compound; system; functional; remark; result
Si(111), with one H on each top Si atom, after adsorbing 3.5 H per nm²; 1.15 nm² cell; r2SCAN+rVV10; a rebuilt layer, which a real surface needn't reach; "⟨q_Bader⟩ before modification, surface Si sites taking up 1 added H 0.34 e; avg. Bader partial charge, surface Si carrying 1 added H, after modification 0.96 e; mean Si–Si back-bond length before modification, for back bonds that stay intact, surface Si bonded to 1 of the added H 2.351 Å; ⟨d(Si–Si)⟩ of the intact back bonds after modification for surface Si bonded to 1 of the added H atoms 2.336 Å"
gas-phase DEA channel Pd(allyl) + e⁻ → allyl⁻ + Pd; -; ωB97M-V//ωB97X-D3(BJ); not checked against measurements; thermochemical threshold at 0 K 0.97 eV